First-principles data

Crystal  Case  Functional  Remark  Infrared intensity (per cell, field normal to the surface) [km/mol]
adsorbate-free Si(001)-(2x1)  band of the Ge-H stretch of GeH bonded to three Si (one mode per cell) at the reacting site after the step SiH4(g) → SiH3* + H* (at neighbouring atoms of two dimers in one row (bare Ge and bare Ge)), slab model with a cell area of 2.4 nm²  rev-vdW-DF2  not checked against measurements; the product may have lower forms  18
β-Si$_{3}$N$_{4}$(0001) with 6.0 NH$_{2}$/nm² and 6.0 NH/nm²  band of the antisymmetric Mo-F stretch of F bonded to Mo (mixed with the wag of NH2 bonded to Si; motion of the slab's own bonds; 5 modes per cell) at the reacting site before the step N-MoF5* + N2H4 → N-MoF4(NHNH2)* + HF (earlier: MoF6 binds at N-H and loses F as HF; one surface proton had also moved), slab model with a cell area of 1.5 nm²  DFT-PBEsol  not checked against measurements; less sure, as it couples to atoms that were held  46